Simulation summary

r2SCAN+rVV10 gives 3C-carborundum in #216 (remark: doubtful: it includes the strain energy of another functional's geometry) an energy per atom referenced to the P3m1 structure of -879.9 meV/atom. PBEsol predicts that wurtzite SiGe (remark: doubtful: it includes the strain energy of another functional's geometry) has an energy per atom referenced to the P3m1 structure of 14.89 meV/atom.